First-principles data

When a free-standing (100) film of 8 cation layers cut from tetragonal (P42/nmc) HfO2 (indexed on a 3.6 × 3.6 × 5.2 Å cell, with 2 H2O taken up on each face per 37 Å² cell) is calculated with r2SCAN+rVV10 (remark: not checked against measurements), the ⟨d_bond⟩ in cation layer 1 from the surface (both faces averaged) is 2.105 angstrom, the ⟨d_bond⟩ in cation layer 2 from the surface (both faces averaged) is 2.154 angstrom, the ⟨d_bond⟩ in cation layer 3 from the surface (both faces averaged) is 2.137 angstrom and the ⟨d_bond⟩ in cation layer 4 from the surface (both faces averaged) is 2.143 angstrom.
We ran r2SCAN+rVV10 on a free-standing (010) film of 8 cation layers cut from monoclinic (P21/c) Hf0.5Zr0.5O2 (Hf and Zr in alternate planes, bare) (remark: not checked against measurements) and found that its mean cation–anion bond length in cation layer 1 (numbered from the higher-vacuum-level side) is 2.083 angstrom, its mean cation–anion bond length in cation layer 2 (numbered from the higher-vacuum-level side) is 2.136 angstrom, its mean cation–anion bond length in cation layer 3 (numbered from the higher-vacuum-level side) is 2.131 angstrom, its mean cation–anion bond length in cation layer 4 (numbered from the higher-vacuum-level side) is 2.132 angstrom, its mean cation–anion bond length in cation layer 5 (numbered from the higher-vacuum-level side) is 2.132 angstrom and its mean cation–anion bond length in cation layer 6 (numbered from the higher-vacuum-level side) is 2.130 angstrom.
When a freestanding (010)-oriented ZrO2 thin film 6 cation layers thick, cut from the ferroelectric orthorhombic Pca2_1 phase (polar axis c, at +3% biaxial strain, bare) is calculated with r2SCAN+rVV10 (remark: not checked against measurements; it may have no barrier to the lower form; only metastable), the ⟨d_bond⟩ in cation layer 1 from the surface (both faces averaged) is 2.087 angstrom, the ⟨d_bond⟩ in cation layer 2 from the surface (both faces averaged) is 2.168 angstrom and the ⟨d_bond⟩ in cation layer 3 from the surface (both faces averaged) is 2.171 angstrom.
When a freestanding (11-20)-oriented film of wurtzite ZnO (P63mc, 10 cation layers thick) (with 1 × (O added as a peroxide) on each face per 29 Å² cell) is calculated with r2SCAN+rVV10 (remark: not checked against measurements), the ⟨d_bond⟩ in cation layer 1 from the surface (both faces averaged) is 1.933 angstrom, the ⟨d_bond⟩ in cation layer 2 from the surface (both faces averaged) is 1.961 angstrom, the ⟨d_bond⟩ in cation layer 3 from the surface (both faces averaged) is 1.965 angstrom, the ⟨d_bond⟩ in cation layer 4 from the surface (both faces averaged) is 1.969 angstrom and the ⟨d_bond⟩ in cation layer 5 from the surface (both faces averaged) is 1.968 angstrom.